First-principles data

[r2SCAN] AgVO3 (silver vanadium trioxide) in #12 (remark: doubtful: two programs disagree under PBEsol): reflectance at 589 nm = 24.45 %, refractive index at 589 nm = 2.953, extinction coefficient at 193 nm = 1.295
[MEAM (force field)] Pd5Ni4 in Immm: bulk modulus = 188 GPa